Computed values

| crystal | space group | method | r²SCAN energy gap with spin-orbit interaction [eV] |
|---|---|---|---|
| Ca3(BO3)2 | Pnnm | r2SCAN with spin–orbit coupling | 5.05 |